First-principles data

Calculations on triclinic Ca$_{3}$Mg$_{5}$Si$_{8}$O$_{24}$ (space group P1, triclinic) with r2SCAN yield a ρ$_{calc}$ of 3.24 g/cm3, an E$_{compound}$ − E$_{competing}$ phases of 9 meV atom⁻¹ and an energy of cohesion of 6.16 eV/atom.